Simulation summary

Compound & Symmetry & Case & experiment & Theory & Remark & Result \\
\hline
monoclinic BLiO$_{2}$ & - & -1.5% biaxial strain in the (001) plane, other dimensions held & - & PBEsol & - & electron effective mass m* 0.63 mₑ \\
SeSn & - & 2D sheet, +1% biaxial strain in its plane & - & r2SCAN & doubtful: it relaxed to a cell whose proportions differ from the given one's by over 8% & conduction band minimum below the vacuum level 3.2 eV \\
BiLa$_{2}$NiO$_{6}$ & P4/mmm & - & - & MACE-MPA-0 (machine-learned potential) & - & mean atomic volume 15 Å^3/atom \\
N$_{3}$Sc$_{2}$Y & P-3m1 & - & - & PBE & - & lattice parameter a 3.291 angstrom; c lattice constant 8.052 angstrom; mass density 4.857 g/cm³; mean nearest-neighbour (NN) spacing 2.311 angstrom; shortest Y nearest-neighbour distance 2.388 angstrom; maximum first-shell Y–neighbour separation r$_{max}$ 2.388 angstrom \\
AsB & - & 2D sheet & - & PBE & - & ionization energy 4.9 eV \\
SrFe2P4O14 & P-1 & +3% biaxial strain in the (001) plane & - & PBEsol & not the ground state & hole conductivity effective mass (directional harmonic mean) 1.637 mₑ; largest local magnetic moment (spin contribution) 4.068 μB; avg. in-plane stress (+ = tension) 4.309 GPa \\
In$_{2}$O$_{6}$W & P4$_{2}$/mnm & -1% biaxial strain in the (001) plane & - & PBE & - & mean atomic volume 13 Å^3/atom \\
AlC$_{2}$Ta$_{3}$ MAX phase & - & - & a = 3.09, c = 19.15 Å (MAX phase), density = 12.2 g/cm³ (theoretical density from lattice parameters) & r2SCAN & - & lattice parameter a 3.090 angstrom; c lattice constant 19.21 angstrom; mass density 12.41 g/cm³; mean nearest-neighbour (NN) spacing 2.303 angstrom; shortest Al nearest-neighbour distance 2.850 angstrom; maximum first-shell Al–neighbour separation r$_{max}$ 3.090 angstrom \\
Al$_{4}$GaInP$_{6}$ & C222 & +1.5% uniaxial strain along [010], other dimensions held & - & PBEsol & - & hole conductivity effective mass (directional harmonic mean) 0.287 mₑ; strain energy per atom 1.698 meV/atom; uniaxial stress σ (positive in tension) 1.775 GPa \\
fcc Au & - & - & Debye temperature = 162 K (fcc) & PBEsol & - & Θ$_{D}$ (elastic) 152.1 K \\
O$_{9}$Pb$_{3}$Ti$_{2}$Zr & Cmmm & at 3 GPa & - & MACE-MPA-0 (machine-learned potential) & - & mean atomic volume 13 Å^3/atom \\
HfN$_{7}$Nb$_{4}$Ta$_{2}$ & Cm & - & - & PET-MAD-S 1.6 (machine-learned potential) & - & mean atomic volume 11 Å^3/atom \\
Ba$_{2}$HfO$_{4}$ & I4/mmm & - & - & HSE06@PBE & - & theoretical bandgap energy 5.0 eV \\
C$_{4}$NbTa$_{2}$Ti & P2/m & - & - & r2SCAN & - & shortest Ta nearest-neighbour distance 2.209 angstrom; maximum first-shell Ta–neighbour separation r$_{max}$ 2.231 angstrom \\
Mo2C & Pbcn & at 7.5 GPa & - & r2SCAN+SOC & - & DOS within ~0.4 eV of E$_{F}$ 0.530 states/eV per atom \\
Lu$_{2}$MgO$_{4}$ & I4/mmm & at 4.5 GPa & - & HSE06@PBE & - & theoretical bandgap energy 5.2 eV \\
O$_{6}$Sr$_{2}$TiZr & P4/mbm & - & - & PBEsol & - & electron effective mass m* 0.64 mₑ \\
CoMo$_{4}$Ru & R-3m & at 1.5 GPa & - & LDA & - & theoretical bandgap energy 0.0 eV \\
Ge3SiO8 & P2/m & +2% biaxial strain in the (100) plane, other dimensions held & - & r2SCAN & - & mean nearest-neighbour (NN) spacing 1.858 angstrom; shortest Si nearest-neighbour distance 1.809 angstrom; maximum first-shell Si–neighbour separation r$_{max}$ 1.841 angstrom \\
SnSi2O6 & C2 & -2.25% biaxial strain in the (001) plane, other dimensions held & - & PBE & - & electron effective mass m* 0.62 mₑ \\
As$_{6}$Re$_{4}$S$_{3}$ & R3m & +2% uniaxial strain along [11-20] & - & MACE-MPA-0 (machine-learned potential) & - & strain energy per atom 2.908 meV/atom; uniaxial stress σ (positive in tension) 2.368 GPa \\
AuCl$_{3}$Li$_{2}$ & P-3m1 & - & - & PBE & - & hole conductivity effective mass (directional harmonic mean) 1.216 mₑ \\
CrNbO$_{4}$ & Cmmm & +0.75% uniaxial strain along [010] & - & PBE & - & maximum first-shell Nb–neighbour separation r$_{max}$ 2.013 angstrom; mean transverse normal strain -0.107 % \\
F$_{6}$Rb$_{2}$Sn & P-3m1 & - & - & PBE & - & static dielectric constant κ 8 \\